Calculations on F at a substitutional site in cubic diamond (carbon) (net charge: -1, number of unpaired electrons: 2) with r2SCAN yield a distance from F to C (the nearest C) of 1.34 Å, a stretching force constant between F and C (the nearest C) of 25.7 eV/Å², a distance from F to C (the 2nd to 4th nearest C) of 2.02 Å and a stretching force constant between F and C (the 2nd to 4th nearest C) of 8.2 eV/Å².